First-principles data

## Mg5Bi2Te2 (magnesium bismuth telluride) (P42/nmc)
r²SCAN+rVV10 results
formation energy from the elements: -0.62 eV atom⁻¹

## TaBr3Cl (C2/m)
HSE06 hybrid DFT results
magnetization M: 0.00 μB per atom

## Ca2AgSi2 (calcium silver silicide) (C2/m)
GGA-PBEsol results
bulk modulus: 64 GPa

## Y2Po3 (R-3m)
r2SCAN meta-GGA results
magnetization M: 0.00 μB per atom

## CsNbN2 (cesium niobium nitride) (I-42d), (301) surface
r2SCAN meta-GGA results
remark: may be polar
E_surf: 1.40 J m-2

## MoTeO6 (R-3)
r2SCAN meta-GGA results
cell volume per atom: 12.1 Å³/atom

## Nb2Mo3S8Cl2 (R3m)
HSE06+D3 results
calculated smallest direct gap: 1.22 eV
theoretical density: 5.16 g/cc

## MgMnSi (magnesium manganese silicide) (P4/nmm)
r2SCAN meta-GGA results
max. atomic moment: 3.30 Bohr magnetons
spontaneous magnetization: 0.00 T
magnitude of the spin polarization at the Fermi level: 0.00 %
ferromagnetic stabilization energy relative to the lowest competing magnetic order: -76 meV per magnetic atom